First-principles data

Ta₃Ge₄Si₂ (space group C2), (001) face, 20.0 Å film by DFT-PBEsol → average nearest-neighbour interatomic distance 2.599 Å, extent of the slab's atomic coordinates along the surface normal 18.41 Å, minimum interatomic distance 2.544 Å
Zn₂CdS₂Se (space group Imm2), (100) face, 7.9 Å film by DFT-PBEsol → average nearest-neighbour interatomic distance 2.339 Å, extent of the slab's atomic coordinates along the surface normal 6.430 Å, minimum interatomic distance 2.270 Å
D019 Ir₃W, (0001) face, 11.0 Å film by DFT-r2SCAN → average nearest-neighbour interatomic distance 2.645 Å, extent of the slab's atomic coordinates along the surface normal 8.737 Å, minimum interatomic distance 2.607 Å
ZrS₂ (space group P2₁/c), (001) face, 9.3 Å film by DFT-PBEsol → average nearest-neighbour interatomic distance 2.450 Å, extent of the slab's atomic coordinates along the surface normal 8.714 Å, minimum interatomic distance 2.354 Å
In₄Te₂SeS (space group Pm), isolated sheet, 1 layer by PBE+D3(BJ) → average nearest-neighbour interatomic distance 2.668 Å, thickness between the outermost atoms 5.814 Å, cell length a 4.133 Å, b lattice parameter 7.106 Å
WHfN₂ (space group P6̄m2), (112̄0) face, 4.4 Å film by DFT-PBEsol → average nearest-neighbour interatomic distance 2.084 Å, extent of the slab's atomic coordinates along the surface normal 2.957 Å, minimum interatomic distance 2.010 Å
NiZnSn2 (space group P-3m1), (10-10) surface, 11.0 Å film by DFT-PBE → average nearest-neighbour interatomic distance 2.569 Å, extent of the slab's atomic coordinates along the surface normal 9.457 Å, minimum interatomic distance 2.528 Å
PdCo (space group R3̄m), (101̄0) face, 6.1 Å film by DFT-PBEsol → average nearest-neighbour interatomic distance 2.450 Å, extent of the slab's atomic coordinates along the surface normal 5.012 Å, minimum interatomic distance 2.347 Å